Simulation summary

Compound; System; Functional; Remark; Result
a-HfO2/1L-MoS2 heterostructure; "Hf atom (bonded to 6 O at 1.96 to 2.30 Å; 1.9 Å from the defect's centre; 2.2 Å into the amorphous HfO2 from the interface) at an O vacancy (charge +2; 1.1 Å into the amorphous HfO2 from the interface) in a stack"; PBEsol ΔSCF on HSE06+D3(BJ) geometries; "atoms' shifts narrowly missed their lab check; one small model of the interface; the defect has rebonded away from its first site; the frozen core made Hf's shifts 21% too large in test molecules"; "core-level Hf 4f binding-energy shift (relative to the same atom without the defect) 0.86 eV; initial-state part of the Hf 4f shift (relative to the same atom without the defect) 0.87 eV; final-state (screening) part of the Hf 4f shift (relative to the same atom without the defect) -0.01 eV"
amorphous SiO2 capped with amorphous HfO2; "Hf atom (bonded to 7 O at 2.02 to 2.71 Å; bonded to the added O; 1.6 Å into the amorphous HfO2 from the interface) at interstitial O (charge 0; 1.8 Å into the amorphous HfO2 from the interface) in a stack"; PBEsol ΔSCF on HSE06 geometries; "atoms' shifts narrowly missed their lab check; one small model of the interface; includes a wider rearrangement of the stack; atoms move off their sites; the frozen core made Hf's shifts 21% too large in test molecules"; "core-level Hf 4f binding-energy shift (relative to the mean line inside the amorphous HfO2 without the defect) -0.03 eV; initial-state part of the Hf 4f shift (relative to the mean line inside the amorphous HfO2 without the defect) -0.12 eV; final-state (screening) part of the Hf 4f shift (relative to the mean line inside the amorphous HfO2 without the defect) 0.09 eV"
HfO2 on Si(001); "Hf atom (bonded to 5 O at 1.99 to 2.29 Å and 1 Si at 3.15 Å; 3.2 Å from the defect's centre; 2.3 Å into the amorphous HfO2 from the interface) at a Si dangling bond (backed by three Si) (charge -1; 0.3 Å into the Si from the interface) in a stack"; r2SCAN ΔSCF on HSE06 geometries; "atoms' shifts narrowly missed their lab check; one small model of the interface; the frozen core made Hf's shifts 21% too large in test molecules"; core-level Hf 4f binding-energy shift (relative to the mean line inside the amorphous HfO2 without the defect) -0.12 eV
amorphous In2O3 capped with amorphous HfO2; "Hf atom (bonded to 6 O at 1.96 to 2.33 Å; 2.3 Å from the defect's centre; 0.6 Å into the amorphous HfO2 from the interface) at an O vacancy (charge 0; 1.3 Å into the amorphous In2O3 from the interface) in a stack"; r2SCAN ΔSCF on HSE06 geometries; "atoms' shifts narrowly missed their lab check; one small model of the interface; the frozen core made Hf's shifts 21% too large in test molecules"; core-level Hf 4f binding-energy shift (relative to the same atom without the defect) -0.11 eV
a-HfO2/1L-WSe2 heterostructure; "Hf atom (bonded to 4 O at 1.94 to 2.01 Å and 1 Se at 3.15 Å; 4.6 Å from the defect's centre; 1.4 Å into the amorphous HfO2 from the interface) at an O vacancy with added H (charge +3; 0.9 Å into the amorphous HfO2 from the interface) in a stack"; PBEsol ΔSCF on HSE06+D3(BJ) geometries; "atoms' shifts narrowly missed their lab check; one small model of the interface; includes a wider rearrangement of the stack; an unsure alignment; atoms move off their sites; the passivant doesn't stay bonded at the defect; the frozen core made Hf's shifts 21% too large in test molecules"; "core-level Hf 4f binding-energy shift (relative to the same atom without the defect) 0.24 eV; initial-state part of the Hf 4f shift (relative to the same atom without the defect) 0.34 eV; final-state (screening) part of the Hf 4f shift (relative to the same atom without the defect) -0.10 eV"
orthorhombic Hf0.5Zr0.5O2(100)/amorphous SiO2 stack; "Hf atom (bonded to 6 O at 1.97 to 2.70 Å and 1 N at 2.05 Å; bonded to the added N; 1.3 Å into the orthorhombic Hf0.5Zr0.5O2 from the interface) at an O vacancy with added N (charge -1; 0.3 Å into the orthorhombic Hf0.5Zr0.5O2 from the interface) in a stack"; PBEsol ΔSCF on HSE06 geometries; "atoms' shifts narrowly missed their lab check; one small model of the interface; the alloy is an ordered stand-in; the frozen core made Hf's shifts 21% too large in test molecules"; "core-level Hf 4f binding-energy shift (relative to the mean line inside the orthorhombic Hf0.5Zr0.5O2 without the defect) -0.78 eV; initial-state part of the Hf 4f shift (relative to the mean line inside the orthorhombic Hf0.5Zr0.5O2 without the defect) -0.88 eV; final-state (screening) part of the Hf 4f shift (relative to the mean line inside the orthorhombic Hf0.5Zr0.5O2 without the defect) 0.10 eV"